Simulation summary

Calculations on a free-standing 2D crystal of AgP2BiSe6 (R-3, No. 148) (2 layers) with r2SCAN+rVV10 yield an IP of 5.74 eV. With TM, we obtain for Ti8Si (titanium silicide) (I4/mmm, No. 139) a density of states within about 0.2 eV of the Fermi energy of 1.230 states/eV per atom. With GGA-PBEsol, we obtain for the (100) surface of CaFeNiSi2 (I-4m2) (9.7 Å film) a work function of 4.07 eV. With optPBE-vdW, we obtain for a (0001)-oriented intermetallic Co3Sn4 surface (R-3m, No. 166) (8.8 Å film) (remark: doubtful: it includes the strain energy of another functional's geometry) a specific surface energy of 0.68 J m⁻². With r²SCAN, we obtain for the (100) surface of BaAu2BiSb (P4/nmm) (9.9 Å film) a work function of 3.72 eV. With GGA-PBEsol, we obtain for intermetallic Mn3FeZn2Al2 (Fmmm, No. 69) a density of states within about 0.4 eV of the Fermi energy of 0.612 states/eV per atom, a spin polarization near EF of -34.65 %, a Hill shear modulus of 78.52 GPa, a polycrystalline Young's modulus (Hill) of 198.8 GPa, a Γ-point frequency of the computational cell's topmost phonon branch of 346.4 cm-1 and a largest local magnetic moment (spin contribution) of 2.579 Bohr magnetons. Calculations on Y2ScIrGa3Ge2 (Amm2, No. 38) with HSE06 yield a formation enthalpy of -0.93 eV atom⁻¹. Calculations on a (100)-oriented intermetallic MgAuCu2 surface (I4/mmm, No. 139) (5.8 Å film) with HSE06 (remark: doubtful: the k-mesh, or the interpolation on it, may be too coarse) yield a work function of 4.15 eV.